{"compound": "ordered In₀.₆₂₅Al₀.₃₇₅Sb", "space_group": "Cm", "system": "neutral Sb vacancy defect (site 5 of 8), 48-atom cell, from the pure elements", "method": "r²SCAN", "remark": "doubtful", "energy of formation [eV]": 2.6}
{"compound": "barium aluminum telluride Ba₂AlTe₄", "space_group": "P2₁/m", "system": "neutral Ba vacancy defect (9-fold site), 28-atom cell, from the pure elements", "method": "HSE", "remark": "doubtful: it includes the strain energy of another functional's geometry", "energy of formation [eV]": 5.5}
{"compound": "KNa₂AsI₆", "space_group": "R3", "system": "neutral K vacancy defect, 40-atom cell, from the pure elements", "method": "r²SCAN", "energy of formation [eV]": 4.2}
{"compound": "MnFe₂PtNi₂ intermetallic", "space_group": "Pmmm", "system": "neutral Ni-on-Mn antisite, 36-atom cell, from the pure elements", "method": "GGA-PBEsol", "energy of formation [eV]": 0.3}
{"compound": "calcium platinum aluminum silicide Ca₂Pt₄Al₃Si", "space_group": "P4̄m2", "system": "neutral Ca-on-Pt antisite (site 1 of 3), 30-atom cell, from the pure elements", "method": "HSE", "remark": "doubtful: it includes the strain energy of another functional's geometry", "energy of formation [eV]": 3.5}
{"compound": "Au₉CuIn₂ intermetallic", "space_group": "P4/mmm", "system": "neutral Au self-interstitial, 24-atom cell, from the pure elements", "method": "LDA", "remark": "doubtful: it includes the strain energy of another functional's geometry", "energy of formation [eV]": 1.6}
{"compound": "barium palladium boride BaPd₄B", "space_group": "Pnma", "system": "neutral Ba vacancy defect, 24-atom cell, from the pure elements", "method": "PET-OMat-S (machine-learned potential)", "energy of formation [eV]": 3.1}
{"compound": "radium strontium sulfide RaSr₃S₄", "space_group": "Cmmm", "system": "neutral Ra vacancy defect, 32-atom cell, from the pure elements", "method": "r2SCAN+D4", "energy of formation [eV]": 7.6}